Calculated properties

ordered Bi₂Te₂.₅S₀.₅ (#166)
functional: derived from perturbation theory for the dielectric response (r2SCAN)
highest principal index of refraction: 4.85
average Born effective charge of Bi: 5.43 e